{"formula": "CoCu₇Pd", "sg": "Imm2", "xc": "MACE-MPA-0 (machine-learned potential)", "ΔHf [eV atom⁻¹]": 0.0}
{"formula": "Ba₅O₈SrTi", "sg": "Immm", "xc": "OFR2", "remark": "doubtful: it includes the strain energy of another functional's geometry", "ΔHf [eV atom⁻¹]": -2.8}
{"formula": "AgO₂Sr", "sg": "C2/m", "xc": "r²SCAN", "ΔHf [eV atom⁻¹]": -1.7}
{"formula": "Pb3CdSSe3", "sg": "Imm2", "xc": "PET-OMat-S (machine-learned potential)", "remark": "doubtful: it includes the strain energy of another functional's geometry", "ΔHf [eV atom⁻¹]": -0.5}